Calculated properties

formula	symmetry	case	method	result
Na2CaMgAs2	P-4m2	-	DFT (PBEsol)	average electron effective mass 0.14 m0
rocksalt CrC	-	-1.6% biaxial strain in the (110) plane	DFT (LDA)	cell volume per atom 7.9 Å^3/atom